DFT results

## bare TiN(100) versus amorphous Si3N4 with 4.3 NH2 and 4.3 NH per nm², initial uptake of bis(cyclopentadienyl)ruthenium after the inhibitor butanal (100 Pa; a full layer wherever it stays), precursor at 10 Pa
transition-state theory on rev-vdW-DF2//r2SCAN+rVV10 (no better than guessing on published processes) results
remark: this method missed its lab check on sticking probabilities; first steps on ideal surfaces, not a film's selectivity; one patch of a glass that a learned potential made; the limits are for a further step that takes 1 s or no time; the slab has a lower form; this approach missed its lab check on selectivity; uptake on TiN(100) is rough
lower limit of log10 of the uptake rate on TiN(100) over that on Si3N4 (150 °C): -27.6
lower limit of log10 of the uptake rate on TiN(100) over that on Si3N4 (250 °C): -24.6
lower limit of log10 of the uptake rate on TiN(100) over that on Si3N4 (350 °C): -22.5
upper limit of log10 of the uptake rate on TiN(100) over that on Si3N4 (150 °C): -15.4
upper limit of log10 of the uptake rate on TiN(100) over that on Si3N4 (250 °C): -12.3
upper limit of log10 of the uptake rate on TiN(100) over that on Si3N4 (350 °C): -10.1

## amorphous Al2O3 with 7.2 OH/nm², MoCl5 adsorbed on a full inhibitor layer of benzenethiol (bound by PhSH + OH* → C6H5S* + H2O; 2.7 per nm²), surface cell area 1.11 nm²
rev-vdW-DF2//r2SCAN+rVV10 results
remark: not checked against measurements; one patch of a glass that a learned potential made; the slab has a lower form
molecular adsorption energy (negative if bound): -1.49 eV

## Ge–Ge bond scission by aqueous OH⁻ in GeH(SiH3)2-GeH3 (SiGe cluster model), adduct-free direct pathway, 1 M etchant, 3 added explicit waters
PBE0-D3(BJ)/SMD//B3LYP-D4 results
remark: this method missed its lab check; the change with temperature is unreliable; ωB97M-V's barriers for Ge and SiGe are far above those from measured etch rates
log10 of the Eyring rate per bond in s⁻¹ (80 °C, 1 mol/L of etchant): -5.5

## Cu (copper) [Fm-3m], [011]-oriented step edge on the (100) face, unreconstructed, monatomic step, from vicinal (3 -1 1), terrace width 3.8 Å
RPBE on rescaled PBEsol geometries results
remark: rough, as it depends on the slab's thickness; such dipoles came out smaller than the few measured ones
step dipole moment per period (positive if it lowers the work function): 0.031 D